Within PBEsol, nickel at the Σ7 (321)[-111] symmetric tilt grain boundary in body-centered cubic molybdenum (1 solute atom per 0.93 nm²) (remark: only its sign in r2SCAN was checked against measurements) is found to have a ΔW_sep per solute atom (Rice-Wang), solute at the most stable site of either fracture surface, negative for embrittlement of 0.08 eV. C in bcc W at the Σ = 3 symmetric tilt boundary, GB plane (112), rotation axis [1-10] (1 solute atom per 0.74 nm²) was studied in RPBE (remark: only its sign in r2SCAN was checked against measurements), where its change in ideal work of separation per segregant atom, Rice-Wang thermodynamic model, segregant remaining at its as-fractured site (negative if embrittling) equals -0.22 eV. Mo segregant at the Ta-terminated Cu(111)/WC-type TaN(0001) coincidence interface (1 solute per 0.66 nm², 4:3 surface unit cell match, twist angle 30°, TaN strain -0.6% and -0.6%) was studied in PBEsol (remark: the same calculation in r2SCAN missed its lab check; an idealized interface, with no sites tried inside the TaN; the conductor would break within itself first), where its change in ideal work of separation per segregant atom, Rice-Wang thermodynamic model, segregant on the TaN fracture surface (negative if embrittling) equals 0.70 eV. Within r2SCAN, Li solute at the Σ5(310)[001] STGB in fcc Cu (1 solute atom per 0.81 nm²) (remark: only its sign was checked against measurements) is found to have a ΔW_sep per solute atom (Rice-Wang), solute at the most stable site of either fracture surface, negative for embrittlement of -0.60 eV and a Δ(2γ_int), solute at its most stable site on either fracture surface of -0.12 J/m².